Calculated properties

tetragonal Rb2KScF6 by r²SCAN → net magnetic moment 0.00 μB/atom
NdAu3In3 (Pmmn), (013) slab by r²SCAN → surface energy 0.83 J/m2
LaNi2P2 (I4/mmm) by isotropic Eliashberg theory in PBEsol → superconducting temperature by isotropic Eliashberg theory 0.0 K
SrB4O6F2 (P-1) by r²SCAN → net magnetic moment 0.00 μB/atom
AgGa5S8 (P-42m) by HSE06 → calculated band gap 2.33 eV
NaSrAsO4 (P6_1) by HSE06 → calculated least direct gap 5.57 eV
ordered CaSe0.25S0.75 (Pm-3m) by r²SCAN → formation energy -2.41 eV/atom
Li3FeSi2O7 (P2_1) by HSE06 → calculated least direct gap 3.57 eV